Calculated properties

rock-salt scandium bismuthide [#225] by r²SCAN + Boltzmann transport with electron-phonon scattering (remark: this method missed its lab check on Hall coefficients for a constant mean free path; without dispersion, so weakly bound layers or chains may lie too far apart) => ordinary weak-field Hall coefficient at 295 K (negative if electron-like) 9.27 ×10⁻¹⁰ m³/C, phonon-limited Hall mobility at 295 K 47 cm²/(V s)
a single Cu adatom on Cu(100) with Co in a quarter of its top layer by PBEsol (remark: the same calculation in r2SCAN+rVV10 missed its lab check on metal adatoms; the added element's arrangement is assumed) => adsorption energy from the free atom (negative if bound) -3.490 eV
GeSi₃ [#115], S_Ge, ordered alloy by r²SCAN with HSE06 band edges (remark: this method missed its lab check) => transition level above valence band (+2/+1) 0.36 eV, transition level below conduction band (+2/+1) 0.57 eV
W native oxide, modeled as a-WO₃ with 4.1 OH/nm², butanethiol adsorbed, 1.46 nm² surface unit cell by ωB97M-V//r²SCAN+rVV10 (remark: not checked against measurements; one patch of a glass that a learned potential made) => molecular adsorption energy (negative if bound) -0.85 eV
first intermediate in the aqueous cleavage of the Ti-N bond of Ti(OH)3-NHTi(OH)3 (a cluster model of the oxidised surface of a nitride of Ti) by oxalic acid, 3 further explicit waters, etchant at 1 mol/L, a path on which the metal first binds the new group; at this point: with the bond whole and a new group other than water on the metal by ωB97M-V/SMD//B3LYP-D4 => Ti-N Wiberg bond order (bond to the leaving group) 0.41, intrinsic atomic orbital charge on the central Ti 1.39 e, intrinsic atomic orbital charge on the leaving N -0.94 e
amorphous Si3N4 with 4.3 NH2 and 4.3 NH per nm², MoOF4 adsorbed on a full inhibitor layer of acetic acid (bound by AcOH + NH2* → C2H3O2* + NH3; 4.3 per nm²), less one molecule per cell,, 1.16 nm² cell by HSE06-D3(BJ)//r²SCAN+rVV10 (remark: not checked against measurements; one patch of a glass that a learned potential made; the slab has a lower form) => molecular adsorption energy (negative if bound) -1.19 eV
gaseous SiI(NMe2)2⁺, singlet, cation of: bis(dimethylamido)iodosilicon by ωB97X-D3(BJ) => zero-point energy 4.638 eV
amorphous InGaZnO_x (In/Ga/Zn molar ratio 1/3/2), O atom (bonded to 2 Ga and 1 Zn; 3.92 Å from the defect) at interstitial H (charge +1; as a hydroxyl; nearest metals Ga at 2.4 Å, In at 2.7 Å, In at 2.7 Å, Ga at 3.0 Å and Zn at 3.3 Å) by LAK on r²SCAN geometries (remark: such values missed their lab check; a learned potential made the glass) => quadrupole coupling C_Q of ¹⁷O 5.33 MHz
the gas-phase addition Nb((CH3)3CN)(N(CH3)2)3 + NH3 → Nb((CH3)3CNH)(N(CH3)2)3(NH2) by transition-state theory with Eckart tunneling on r²SCAN-D4//ωB97X-D3(BJ) (remark: not checked against measurements; may be far slower at low pressure) => log10 of the rate constant in cm³ molecule⁻¹ s⁻¹ (100 °C, high-pressure limit) -21.6, log10 of the rate constant in cm³ molecule⁻¹ s⁻¹ (200 °C, high-pressure limit) -20.0, log10 of the rate constant in cm³ molecule⁻¹ s⁻¹ (300 °C, high-pressure limit) -18.8, log10 of the rate constant in cm³ molecule⁻¹ s⁻¹ (400 °C, high-pressure limit) -17.9
CH3C(O)CHC(CH2)O adsorbed on Si-terminated NiSi2(111) by rev-vdW-DF2 (remark: this method missed its lab check) => formation energy (against CH4(g), H2O(g) and H2(g)) 4.33 eV
MoO(C₂H₄)F₃/Mo(110) by RPBE//rev-vdW-DF2 (remark: the same calculation in rev-vdW-DF2 missed its lab check) => formation energy (against Mo(s), CH4(g), HF(g), H2O(g) and H2(g)) -0.88 eV
non-crystalline In₂O₃, reaction In-O + H2O → In-OH + H-O of one molecule with one In-O bond, for cleavage of one 2.07 Å bond chosen for its low transition- and final-state energies, with attack on In bound to 5 O and the leaving O bridging 3 In at 90° and 143° to the cleaved bond by r²SCAN on r²SCAN+rVV10 geometries (remark: the same calculation in r2SCAN+rVV10 missed its lab check on reaction energies; a learned potential made the glass; other bonds change too; the search is unsure in glasses with a metal; the attacked bond doesn't fully break) => reaction energy (from the free gas and the empty glass, negative if favourable) -0.35 eV